First-principles data

Within DFT-r2SCAN, β-Dy2B4O9 (remark: 4f levels left out) is found to have an energy above the convex hull of 17 meV per atom and a crystal density of 6.21 g/cm³. Within DFT-r2SCAN, Hf3Ir2CuAl3 (P-62m) is found to have a rigidity modulus of 81.5 GPa, an E of 211 GPa, a Poisson coefficient of 0.29, a crystal density of 11.8 g/cm³, a bulk modulus (K) of 169 GPa and a universal elastic anisotropy (A_U) of 1.0. Within r2SCAN+rVV10, Ca3Pb5Br16 (Cm) is found to have a calculated min. direct gap (incl. SOC) of 3.10 eV. Within r2SCAN+U, BaMn(SeO4)2 (R-3) is found to have an avg. Bader vol. (Ba) of 24.3 Å^3, an avg. Bader vol. (Mn) of 10.0 Å^3, an avg. Bader vol. (Se) of 8.2 Å^3 and an avg. Bader vol. (O) of 15.0 Å^3. Within r2SCAN + SOC, VCo2Pt6 (Fmmm) is found to have a magnetocrystalline anisotropy K of 3.19 MJ/m³, an E_MCA of 0.85 meV per magnetic atom, a magnetocrystalline anisotropy field μ₀H_A of 22 T, a magnetic hardness parameter κ of 5.49, a theoretical maximum energy product of 26 kJ/m³ and a spin part of the magnetisation of 0.36 T. RbMnW2O8 (C2/m) was studied in r2SCAN+U, where its θ_CW equals -18 K. Zr6InSn (P-6m2) was studied in DFT-r2SCAN, where its volume equals 22.4 Å3/atom. Rb2MgZnF6 (P4/mmm) was studied in DFT-r2SCAN, where its magnitude of the Mg quadrupole coupling constant equals 0.629 MHz, its position of the highest-frequency peak in the magnesium NQR spectrum equals 0.189 MHz, its principal component of the electric field gradient at the zinc site equals -0.31 ×10²¹ V/m², its Zn quadrupolar asymmetry parameter η_Q equals 0.00, its magnitude of the Zn quadrupole coupling constant equals 0.924 MHz and its position of the highest-frequency peak in the zinc NQR spectrum equals 0.277 MHz. Cd4Te3Se (R3m) was studied in r2SCAN+rVV10, where its m_e* equals 0.11 mₑ. Within DFT-r2SCAN, Nb3As (P42/n) is found to have a mean Bader effective charge Q_B of Nb of 0.51 e and a mean Bader effective charge Q_B of As of -1.54 e. Within DFT-r2SCAN, Ca2PdGa3 (P63/mmc) is found to have a Re(ε) at 633 nm of -10 and an imaginary part of the dielectric function at 633 nm of 17. Within DFT-r2SCAN, LiMg6ScO8 (P4/mmm) is found to have a magnitude of the Sc quadrupole coupling constant of 8.14 MHz and a position of the highest-frequency peak in the scandium NQR spectrum of 1.74 MHz.